crystal  space group  case  method  remark  defect formation enthalpy ΔH_f [eV]
SrIr2In2  P4/nmm  neutral In-on-Ir antisite (4-fold site), 30-atom supercell, referenced to the pure elements  optPBE-vdW  doubtful: it includes the strain energy of another functional's geometry  0.49
TiSi3O8  C2  neutral Si self-interstitial, 24-atom supercell, referenced to the pure elements  DFT-PBEsol  -  3.15
In5Ga2P3As4  Cm  neutral In monovacancy (site 3 of 5), 42-atom supercell, referenced to the pure elements  AM05  doubtful: it includes the strain energy of another functional's geometry  3.68
Al6BP7  R3m  neutral P monovacancy (site 6 of 7), 42-atom supercell, referenced to the pure elements  DFT (LDA)  doubtful: it includes the strain energy of another functional's geometry  4.27
Y8Si3Te3Se  R-3m  neutral H interstitial, 30-atom supercell, referenced to the pure elements  hybrid DFT (HSE06)  doubtful: it includes the strain energy of another functional's geometry  -0.52
ordered In1.5Ga1.5N2As  Cm  neutral In monovacancy (next to 1 N), 36-atom supercell, referenced to the pure elements  hybrid DFT (HSE06)  doubtful: it includes the strain energy of another functional's geometry  0.34
Pt2AuCu5  I4/mmm  neutral Pt-on-Cu antisite (next to 2 Au, 6 Cu and 4 Pt), 32-atom supercell, referenced to the pure elements  hybrid DFT (HSE06)  doubtful: it includes the strain energy of another functional's geometry  0.49
ordered Cd0.25Zn0.75S0.5Se0.5  P-4m2  neutral Zn monovacancy (next to 4 Se), 32-atom supercell, referenced to the pure elements  DFT-PBEsol  -  3.32
ordered AlAs0.25Sb0.75  I-42m  neutral As self-interstitial, 32-atom supercell, referenced to the pure elements  hybrid DFT (HSE06)  doubtful: it includes the strain energy of another functional's geometry  2.76
Mo3Se3I  R-3  neutral Se-on-I antisite, 28-atom supercell, referenced to the pure elements  hybrid DFT (HSE06)  doubtful: it includes the strain energy of another functional's geometry  0.23
Ca5Y3S8  R-3m  neutral Y monovacancy, 32-atom supercell, referenced to the pure elements  DFT (r2SCAN)  doubtful  1.87
Ca2Pd9Sb4  P-3m1  neutral Ca monovacancy, 45-atom supercell, referenced to the pure elements  DFT (r2SCAN)  -  2.42
ordered CuIn0.5Ga0.5O2  P-3m1  neutral Cu self-interstitial, 32-atom supercell, referenced to the pure elements  DFT (LDA)  doubtful: it includes the strain energy of another functional's geometry  2.31
Y5AgCu2  I4/mcm  neutral Cu monovacancy, 32-atom supercell, referenced to the pure elements  hybrid DFT (HSE06)  doubtful: it includes the strain energy of another functional's geometry  0.96
Sr4Zn3Ge  Pmm2  neutral Ge monovacancy, 32-atom supercell, referenced to the pure elements  r2SCAN+D3(BJ)-ATM  -  1.87
Ga2B3N5  Cm  neutral N monovacancy (site 5 of 5), 30-atom supercell, referenced to the pure elements  DFT-PBEsol  -  4.75
MgRh2Si  Cmcm  neutral Mg monovacancy, 24-atom supercell, referenced to the pure elements  DFT-PBEsol  -  2.85
Ca2AgGa6Sn  P-4m2  neutral Sn-on-Ga antisite (site 3 of 4), 30-atom supercell, referenced to the pure elements  DFT (r2SCAN)  -  0.77
Mo2C  Pnnm  neutral Mo monovacancy, supercell of 24 atoms, under molybdenum-rich conditions  DFT-PBEsol  -  3.03
Y6Se2S3  P-1  neutral Se-on-Y antisite (next to 3 S and 3 Se), 33-atom supercell, referenced to the pure elements  r2SCAN+D3(BJ)  -  2.86
WIrRh2  Amm2  neutral Rh-on-W antisite (site 1 of 2), 32-atom cell, from the pure elements  DFT-PBEsol  -  1.63
Sc2InN3  Pmmm  neutral N monovacancy (site 1 of 4), 24-atom supercell, referenced to the pure elements  hybrid DFT (HSE06)  doubtful: it includes the strain energy of another functional's geometry  3.11
Cd5ZnS4Se2  P3m1  neutral S monovacancy (site 4 of 4), 36-atom supercell, referenced to the pure elements  DFT-PBEsol  -  2.57
Sn2Ge5C  Pm  neutral C interstitial, 32-atom cell, from the pure elements  hybrid DFT (HSE06)  doubtful: it includes the strain energy of another functional's geometry  1.77
CaMg2Zn9  C2/m  neutral Zn vacancy (site 2 of 3), 36-atom cell, from the pure elements  DFT (LDA)  doubtful: it includes the strain energy of another functional's geometry  0.65
YNiP  P63/mmc  neutral Y-on-Ni antisite, 36-atom supercell, referenced to the pure elements  MACE-MPA-0 (machine-learned potential)  -  3.44
A-type Pm2O3  -  neutral O monovacancy (4-fold site), supercell of 30 atoms, under oxygen-rich conditions  optB88-vdW  doubtful: it includes the strain energy of another functional's geometry  6.97
LaGaOSe2  Pca21  neutral Li interstitial, 40-atom cell, from the pure elements  r2SCAN+D3(BJ)  -  -0.31
CuAsSe2  Pnma  neutral Cu-on-As antisite, 32-atom cell, from the pure elements  rVV10  -  0.24
TiNb4TaC6  P1  neutral Nb vacancy (site 1 of 4), 36-atom cell, from the pure elements  DFT (LDA)  doubtful: it includes the strain energy of another functional's geometry  5.81
Ga3AlP4  I212121  neutral Ga-on-Al antisite, 32-atom cell, from the pure elements  MACE-MPA-0 (machine-learned potential)  -  0.39
La2Rh4GaSn3  P-4m2  neutral Sn monovacancy (5-fold site), 30-atom supercell, referenced to the pure elements  hybrid DFT (HSE06)  doubtful: it includes the strain energy of another functional's geometry  3.11